* SrPbHfTiO$_{6}$ in Pmmm: DFT (PBE) mean electron mass 0.78 m_e
* K$_{2}$PtF$_{6}$ in P$\bar{3}$m1, $\mathrm{O_{F}}$, doped with 5.56% oxygen: DFT (PBEsol) net spin moment of the cell 1 μB, largest spin moment on one atom 0.382 μB